First-principles data

When the PdPt3 (1 1 1) surface (Pm-3m) (d_slab = 4.6 Å) is calculated with PBE, the work function is 5.54 eV.
When the (11-20) surface of α-Ta2C (P-3m1) (4.6 Å film) is calculated with PBE, the work function is 3.71 eV.